Calculated properties

Task: estimate the r2SCAN+rVV10 result for Ni3P(110) (I-4) covered by Sb(0001) (R-3m).
Answer: work of separation 1.20 J/m², shortest distance across 2.49 Å and contact potential -0.635 eV

Q: What does a dielectric-dependent hybrid with spin–orbit coupling give for the β-Ga2O3/β-AlxIn1−xGaO3 (x = 0.75) interface, pseudomorphic on β-Ga2O3(−201)?
A: The electron barrier from the first layer into the second is 0.544 eV, the calculated first layer's gap is 5.05 eV and the calculated second layer's gap is 5.53 eV.

Q: What does r2SCAN+rVV10 give for AlInP2(001) (P-4m2) [zincblende (100)] covered by ZrAl3(001) (I4/mmm)?
A: The shortest distance across is 2.81 Å and the interface dipole is -0.142 eV.

Q: What does r2SCAN+rVV10 give for Cr(110) (Im-3m) covered by NiSi2(110) (Fm-3m)?
A: The work of separation is 3.80 J/m², the shortest distance across is 2.48 Å and the contact potential is -0.197 eV.

Task: estimate the r2SCAN+rVV10 result for ZnGeAs2(101) (I-42d) covered by VH2(110) (Fm-3m).
Answer: shortest distance across 1.97 Å and interface dipole -0.892 eV

Q: What does r2SCAN+rVV10 with HSE06 band edges give for the GaN(10-10) (P63mc)/AlGaN2(010) (Pmc21) [wurtzite (10-10)] interface?
A: The valence offset (film less substrate) is 0.417 eV and the conduction offset (film less substrate) is -0.773 eV.

Task: estimate the r2SCAN+rVV10 result for Pm-3m ScAl3(110) on Fm-3m Fe3Si(110).
Answer: work of separation 3.30 J/m², shortest distance across 2.41 Å and contact potential -0.716 eV

Task: estimate the r2SCAN+rVV10 result for Fm-3m NbN(100) on F-43m GaAs(110) (remark: this method failed a lab check: work of separation).
Answer: work of separation 1.17 J/m²